SnSi3Ge4 (P3m1), at 1 GPa by PBEsol -> lowest optical phonon at the zone centre (negative if imaginary) 43.02 cm⁻¹
InGaBSb3 (Cc) by PET-MAD-S 1.6 (machine-learned potential) -> formation energy 0.04 eV/atom
CaAuB (No. 187), cell parameters taken from CaIrB by r2SCAN+rVV10 -> theoretical band gap 0.00 eV
Ba$_{2}$Cu$_{2}$CoO$_{2}$S$_{2}$ (No. 139), under 12 GPa pressure by PBEsol -> magnetic moment 0.19 μB/atom
WCuNi$_{2}$ (No. 119) by r2SCAN -> resistivity from phonons at 300 K (in the basal plane) 28.85 μΩ cm, resistivity from phonons at 300 K (along c) 165.8 μΩ cm, electron-phonon coupling constant λ 0.542, electrons' mean free path at 300 K 3.505 nm
BaSrICl$_{3}$ (No. 160) by HSE06 -> formation energy -2.54 eV/atom
Zn$_{2}$GeTe$_{4}$ (No. 121), uniaxial strain ∥ [100]: +1.5% by HSE06 (remark: without LO-TO splitting) -> highest zone-center phonon 234 cm-1
NaGaP$_{2}$Se$_{3}$S$_{3}$ (No. 1) by rVV10 -> electron effective mass 0.32 m_e
Cs$_{3}$Au$_{2}$Br (No. 71), under 4 GPa pressure by r2SCAN -> theoretical smallest direct gap 1.791 eV
BaSrCd$_{2}$O$_{2}$S$_{2}$ (No. 156) by MACE-MPA-0 (machine-learned potential) -> formation energy -1.73 eV/atom
V$_{5}$Zn (No. 65) by PET-OMAD-S (machine-learned potential) -> volume 13.0 Å³/atom
Y$_{2}$ZrScP$_{2}$ (No. 71) by PET-OMAD-S (machine-learned potential) (remark: without LO-TO splitting) -> highest zone-center phonon 271 cm-1